DFT results

Compound & Space group & System & Theory & Calculated minimum direct band gap [eV] \\
\hline
Bi2Ba2O5 & P21/c & uniaxially strained by +0.75% along [010] & GGA-PBEsol & 1.979 \\